| Compound | Case | Method | Remark | Result |
|---|---|---|---|---|
| an extra Cu atom in amorphous Ge2As3Se5 | mean over cells' lowest sites | r2SCAN+rVV10 on r2SCAN geometries | not checked against measurements; a learned potential made the glass; the guest binds to a flaw of the glass in some cells; charge or spin leaves the guest in some cells | (0/+) CTL above the VBM 0.78 eV; (-/0) CTL above the VBM 0.90 eV |
| N2(ads) on RhAl(110) with Al/Rh termination | - | detailed balance with unit sticking on optB88-vdW//rev-vdW-DF2 | the same calculation in rev-vdW-DF2 missed its lab check on binding energies | lg(k_des/s⁻¹) at T = 200 °C 10.2; lg(k_des/s⁻¹) at T = 300 °C 11.1; lg(k_des/s⁻¹) at T = 400 °C 11.6 |
| gaseous Fe(CO)3 | name: tricarbonyliron | r2SCAN-D4//ωB97X-D3(BJ) | not checked against measurements; the double hybrid and the other functionals disagree | vertical electron affinity 1.27 eV |
| amorphous InGaZnO4 (cooled at 270 K/ps) | O atom (bonded to 1 In, 1 Ga and 2 Zn at 1.89 to 2.37 Å), defect-free, quenched sample 5 | r2SCAN | such values missed their lab check; a learned potential made the glass; the sign means little, as η is near 1 | ¹⁷O C_Q -1.60 MHz; quadrupolar asymmetry 0.95 |
| one N atom replacing one O atom in amorphous Ga-Zn oxide (Ga:Zn atomic ratio 1:2) | replacing O that was bonded to Zn at 1.95, 1.97, 2.00 and 2.02 Å, Fermi energy at the conduction band edge, with respect to ½N2 and ½O2 | HISS | a learned potential made the glass; not checked against measurements, and a related check on crystals missed; a single hole may be bound too weakly; one site in one model | ΔEf (charge 0) 4.51 eV |
| H3PO4-aided Si-N hydrolysis step in aqueous etching of hydrogen-rich nitride or polysilazane (cluster model SiH2(NH2)-NHSiH3) | plus 3 explicit H2O, etchant conc. 1 M, proceeding associatively | PBE0-D3(BJ)/SMD//B3LYP-D4 | this method missed its lab check | ΔG(separated reactants → adduct IM3) at 25 °C -22.6 kJ/mol; Gibbs free energy of the fourth intermediate (adduct) relative to the separated reactants at 25 °C -27.2 kJ/mol; ΔG(TS5, Si-O breaking) at 25 °C relative to separated reactants -6.9 kJ/mol; relative Gibbs energy of intermediate 5 (adduct, 25 °C, separated reactants = 0) -37.7 kJ/mol; ΔG(separated reactants → product complex) at 25 °C -46.6 kJ/mol |
| wz-Al0.75Sc0.25N:Zn,Hf with 8.33% Zn and 8.33% Hf as percentages of all cation sites | zero stress, single Al28Sc12Hf4Zn4N48 SQS, monodomain state | LDA | not checked against measurements | elastic constant C11 298 GPa; elastic constant C12 156 GPa; elastic constant C13 141 GPa; elastic constant C33 186 GPa; elastic constant C44 93 GPa |
| breaking of the Zr-O bond in a cluster model of ZrO2, Zr(OH)3-OZr(OH)3, on reaction with OH⁻ in the aqueous phase | 3 additional explicit water molecules, 1 M etchant, hydrolysis | r2SCAN-D4/SMD//B3LYP-D4 | this method missed its lab check; includes the metal's uptake of water; the metal may hold too few waters; forms with a further bridge, which can be much lower, were left out | complexation free energy at 25 °C (reactant complex minus separated reactants) -86.2 kJ/mol; free energy barrier to Zr–O bond breaking measured from the isolated reactants at 25 °C -45.8 kJ/mol; ΔG(separated reactants → product complex) at 25 °C -69.2 kJ/mol |
| (111) surface of silicon with every outermost atom terminated by a single fluorine atom | etch step (*Si)3SiF + HCl(g) → (*Si)2SiClF + *SiH (HCl breaking the Si-Si back bond), cell area 1.15 nm² | transition-state theory on r2SCAN+rVV10 | this method missed its lab check on barriers | log10 of the reaction rate per free site in s⁻¹ from the gas phase at 1 Torr and 25 °C -24.1; log10 of the reaction rate per free site in s⁻¹ from the gas phase at 1 Torr and 250 °C -12.4; log10 of the reaction rate per free site in s⁻¹ from the gas phase at 1 Torr and 600 °C -6.1; log10 of the rate constant in s⁻¹ for reaction from the adsorbed state at 25 °C -17.1 |
| gas-phase reaction ScCl3(NMe3) → ScCl3 + NMe3 | - | CCSD(T)//PBE0-D3(BJ) | not checked against measurements | DH_298 (bond dissociation enthalpy) 192.7 kJ/mol |
| supported Ti_5 cluster on bare c-TaN(100) with a distorted substrate | energetically preferred flat adsorption geometry | PBEsol | a soft, vacancy-free slab, unlike the real crystal | shortest Ti-Ti internuclear distance in the cluster 2.65 Å; shortest distance to a surface N atom 1.91 Å; Bader charge transfer from the cluster to the support (positive when the cluster loses electrons) 2.74 e; total Hirshfeld spin moment of the cluster 0.9 μ_B; cluster adhesion energy referenced to the unrelaxed gas-phase cluster in its supported shape (positive means bound) 16.64 eV |
| amorphous In-Ga-Zn oxide (In:Ga:Zn = 1:2:1) | In atom (bonded to 6 O; 3.46 Å from the defect) at interstitial H (charge -1; as a hydroxyl; nearest metals Zn at 2.5 Å, Zn at 2.5 Å, Zn at 2.5 Å, Ga at 3.2 Å and Ga at 3.2 Å) | HSE06 on r2SCAN geometries | such values missed their lab check, which had only other elements; a learned potential made the glass; metals trap two of the electrons, and in HSE06 such forms are almost never as stable as charge +1; includes a lasting rearrangement of the glass | quadrupole coupling constant C_Q of ¹¹⁵In -199 MHz |